{"formula": "AsIn5O2P2S", "sg": "Pmm2, no. 25", "xc": "HSE06", "remark": "doubtful: it includes the strain energy of another functional's geometry", "energy of mixing ΔE_mix (reference states: In5As3SO2 and In5P3SO2, both in space group Pmm2) [meV atom⁻¹]": 2.203}